## Sb4Se3Te3 (#2)
PBEsol results
lattice constant a: 4.147 Å
b lattice parameter: 7.187 Å
c: 9.960 Å

## Pt2S4Se2Zr, nanosheet
LDA results
CBM depth below vacuum: 4.94 eV